DFT results

According to r2SCAN, diffusion of the interstitial F along the (211) twin boundary in C11b MoSi2 (remark: not checked against measurements; some host atoms leave their sites in the lowest form) has a segregation energy from the same defect in bulk MoSi2 (negative if bound) of -2.89 eV.